According to r²SCAN, cubic SiC (3C, F-43m) with 6.25% of the silicon atoms replaced by antimony (3.0×10²¹ cm⁻³) (r2SCAN cell size and shape kept as before doping, periodically spaced neutral dopants, local point group -43m) (remark: not checked against measurements) has an avg. NN bond length at the Sb atom of 2.060 Å, a Sb off-center displacement of 0.00 Å and a mean nearest-neighbour distance at the substitution site in the pristine host of 1.887 Å.